DFT results

| compound | symmetry | theory | mass per unit volume [g cm⁻³] | energy of cohesion [eV per atom] | N(EF) [per eV per atom] |
|---|---|---|---|---|---|
| intermetallic CsKAu | Pnma, No. 62 | r²SCAN | 4.72 | 1.87 | 0.782 |